According to DFT-HSE06, La2CoSnO6 (space group Fm-3m, cubic) (under 10 GPa pressure) has a net moment of 0.09 μB/atom.

According to PET-OMat-S (machine-learned potential), Co3Ni2Si10 (space group C2/m, monoclinic) has a shear modulus (Hill average) of 54.50 GPa, a Young's modulus (Hill average) of 146.5 GPa, a Poisson's ratio (Hill average) of 0.344, a longitudinal speed of sound in a polycrystal of 6.826 km/s, a transverse speed of sound in a polycrystal of 3.325 km/s and an elastic Debye temperature of 474.1 K.

According to DFT-r2SCAN, InGa2P3 (space group Cm, monoclinic) has a mean electron mass of 0.22 m_e.

At the DFT-PBEsol level, Li2PtO2 (space group Immm) (on the lattice of Li2NiO2) shows a shear modulus (Hill average) of 51.93 GPa, a Young's modulus (Hill average) of 140.4 GPa, a Poisson's ratio (Hill average) of 0.352, a longitudinal speed of sound in a polycrystal of 5.099 km/s and a transverse speed of sound in a polycrystal of 2.437 km/s.

At the DFT-PBEsol level, an ultrathin sheet of NiBrI (using the NiClI cell parameters) shows a net moment of 0.64 μB/atom.

At the BLYP level, Ag3CuNi2Sn2 (space group P-4m2, tetragonal) (remark: doubtful: it includes the strain energy of another functional's geometry) shows an energy of formation of 0.18 eV/atom.

At the RPBE level, Co10Pd5Ni (space group Pm, monoclinic) shows a density of states within about 0.4 eV of the Fermi level of 0.949 states/eV per atom, a spin polarisation near the Fermi level of -69.05 % and a largest spin moment on one atom of 1.845 μB.

According to DFT-PBEsol, L10 CuNi (+1% strain applied along the [100] axis) has an energy relative to the unstrained cell of 0.695 meV/atom and a uniaxial stress, positive in tension of 1.846 GPa.

At the PET-OMat-S (machine-learned potential) level, PtCoNiSi6 (space group I4mm, tetragonal) shows an energy of formation of -0.42 eV/atom.

At the DFT-PBE level, AgInOS (space group P3m1, trigonal) (under 1 GPa pressure) shows a lattice constant a of 3.754 Å, a lattice constant c of 6.518 Å, a density of 5.652 g/cm³, a mean distance to the nearest neighbour of 2.327 Å, a shortest distance from O to its first shell of neighbours of 2.224 Å and a longest distance from O to its first shell of neighbours of 2.426 Å.

According to DFT-PBEsol, a sheet of SiTe2 has a work function of 4.81 eV.

According to GLLB-SC, GaAl2As3 (space group P3m1, trigonal) (using the GaAl2P3 cell parameters) has a calculated smallest direct gap of 2.584 eV.

At the r2SCAN+D4 level, cristobalite-type BPO4 (space group I-4) (+1% uniaxial strain along [100], other dimensions held) shows a mean electron mass of 0.56 m_e.

At the DFT-PBEsol level, AlInN2 (space group R-3m, rhombohedral) shows a lowest optical phonon at the zone centre (negative if imaginary) of 184.3 cm⁻¹, a mean electronic relative permittivity of 7.349, a long-wavelength refractive index (mean over directions) of 2.711 and a birefringence (extraordinary less ordinary index) of 0.128.

According to SevenNet-0 (machine-learned potential), Sn8S2Se3Te3 (space group Pmm2, orthorhombic) (biaxial ε∥ = -1%, (010) plane) has a volume of 29.6 Å³/atom.

According to DFT-r2SCAN, an ultrathin sheet of W2SeTe3 (remark: doubtful) has an ionization energy of 5.04 eV.